DFT results

LAK on r2SCAN geometries run on amorphous In-Ga-Zn oxide (In:Ga:Zn = 5:1:3), O atom (bonded to 3 In and 1 Zn at 1.94 to 2.57 Å), defect-free, quenched sample 5 (remark: such values missed their lab check; a learned potential made the glass; the sign means little, as η is near 1) finished: quadrupole coupling C_Q of ¹⁷O = -1.97 MHz
RPBE//rev-vdW-DF2 run on Mo((CH₃)₃CN)2Cl₂(ads) → Mo((CH₃)₃CN)2Cl(ads) + Cl(ads) on the Mo(110) surface precovered with 11.4 O atoms per nm², 1.75 nm² surface supercell (remark: the layer rearranges into a higher form than its reference, and a lower one may exist; it may split as it lands; the layer has a lower arrangement that the search missed; the barrier may be too high, as the path starts above the reactants' lowest state; the reactant is unbound in this method, so this means little) finished: activation barrier from the adsorbed reactant = 0.45 eV